1. alpha-Al2O3 (R-3c, #167), O interstitial paired with Y at the Al position, charge +1, spin 1/2, about C1 symmetry, nucleus: O with 3 Al at 1.82 to 1.95 Å and 1 Y at 2.08 Å, 2.38 Å from the atom with the most spin: HSE06 hybrid DFT net p spin on the atom (in its PAW sphere) 0.022 electrons